First-principles data

FeAl<sub>2</sub>O<sub>4</sub> (space group I4<sub>1</sub>/amd) by PBE+U → calculated E<sub>CBM</sub> − E<sub>VBM</sub> over the mesh k-points only (may exceed the true E<sub>g</sub>, taken as 0 if below 0.1 eV) 2.96 eV
Na2CoMnF7 (space group Imma) by r2SCAN meta-GGA → calculated E<sub>CBM</sub> − E<sub>VBM</sub> over the mesh k-points only (may exceed the true E<sub>g</sub>, taken as 0 if below 0.1 eV) 0.00 eV
Mn3InSn (space group Pnma) by DFT (PBE) → calculated E<sub>CBM</sub> − E<sub>VBM</sub> over the mesh k-points only (may exceed the true E<sub>g</sub>, taken as 0 if below 0.1 eV) 0.00 eV
CuCdVO<sub>4</sub> (space group Cmcm) by PBE+U → calculated E<sub>CBM</sub> − E<sub>VBM</sub> over the mesh k-points only (may exceed the true E<sub>g</sub>, taken as 0 if below 0.1 eV) 1.18 eV